Simulation summary

Co in fcc Ir (at the Σ3 (111)[1-10] coherent twin STGB), occupying Ir lattice sites, 5.21 solutes per nm² | PBEsol + Landauer transport (remark: the same calculation in r2SCAN missed its lab check on pure metals' clean boundaries; what a magnetic solute adds depends strongly on the functional; may not be converged) | specific resistance of one spin channel alone (spin up) 0.723 fΩ m² | specific resistance of one spin channel alone (spin down) 0.321 fΩ m²
ordered Hf0.5Zr0.5O2 (Pc), O vacancy next to the Zr vacancy (VO–VZr), O site, CN = 1 Hf + 2 Zr, ⟨d⟩ = 2.11 Å, M = 1 μB (q = +1) and 0 μB (q = 0), metastable geometry for q = +1 | HISS + one-dimensional multiphonon theory with HSE06 coupling (remark: the host also self-traps holes; from an extrapolated curve; other routes probably dominate; such values missed their lab check badly, and real capture can be far faster) | direct multiphonon capture cross-section at 300 K (hole capture at charge 0) 8.4e-18 cm²
corundum (Al2O3), Y substitutional on Al next to an Y substitutional on Al (YAl–YAl), charge +1, spin 1/2, about C1 symmetry, nucleus: O with 4 Al at 1.86 to 1.99 Å, 2.57 Å from the atom with the most spin | PBEsol on HSE06 geometries | isotropic ¹⁷O hyperfine coupling a -4.25 MHz | axial ¹⁷O hyperfine coupling b (A∥ = a + 2b) -11.1 MHz | quadrupole coupling eQVzz/h of ¹⁷O 1.50 MHz | net spin on the atom (in its Voronoi cell) 0.068 electrons
clean (110) surface of InAs, neutral Sb atom on As's site, 1.57 nm² simulation cell | ωB97M-V//r²SCAN+rVV10 (remark: r2SCAN+rVV10 missed its lab check) | segregation energy from the sixth atomic layer to the top atomic layer (negative if favourable) -0.28 eV | segregation energy from the sixth atomic layer to the second atomic layer (negative if favourable) -0.03 eV | segregation energy from the sixth atomic layer to the third atomic layer (negative if favourable) -0.08 eV | segregation energy from the sixth atomic layer to the fourth atomic layer (negative if favourable) -0.01 eV